Tl5Te2Br (I4/mcm): theory against experiment

Formation energy
- calculated, r²SCAN+rVV10: -0.503 eV/atom
- calculated, r2SCAN: -0.526 eV/atom
- calculated, PBE: -0.444 eV/atom
- calculated, PBEsol: -0.383 eV/atom
- expt.: -344.5 kJ/mol, or -0.4463 eV/atom (formation enthalpy, 298 K, EMF)
- expt.: -343.9 kJ/mol, or -0.4455 eV/atom (formation enthalpy, 298 K, EMF measurements)